Calculated properties

| crystal | symmetry | case | functional | electron affinity (EA) [eV] |
|---|---|---|---|---|
| SrBe₂P₂(101) | I4/mmm, no. 139 | film 10.5 angstroms in thickness | LAK | 3.73 |
| K2NiF4-type calcium orthosilicate(001) | I4/mmm, no. 139 | film 5.8 angstroms in thickness | PBEsol | 0.99 |
| Al3PAs2 | C2 | (100) surface, 11.9 Å film | LDA | 4.60 |
| NaLaTiO4 | P4/nmm | (100) surface, 5.6 Å film | r2SCAN+D3(BJ) | 1.94 |